Formula; Symmetry; Method; Shear modulus [GPa]; E-modulus [GPa]
MgZnNiTi3O9; P3; r²SCAN+U; 82; 214
Zr3Rh5; Cmcm; r2SCAN; 43; 120
Sr7Cu8InO16; I-4m2; r²SCAN+U; 52; 137
Y10Pb4C3; I4/mmm; r2SCAN; 52; 126
MgHf2N3; Pnma; r2SCAN; 183; 439
Ca2BiVO6; Cmc21; r2SCAN; 32; 82
LuY15Mo16O48; Cm; r²SCAN+U; 71; 189
NaGd2CuS4; Cmcm; r2SCAN; 31; 78
CrSi2-type TaGe2; -; r2SCAN; 117; 284
BiSnSe2Br; C2/m; r²SCAN+rVV10; 14; 37
BaMg11; I41/amd; r2SCAN; 28; 65
Th5Co2; C2/c; r2SCAN; 28; 73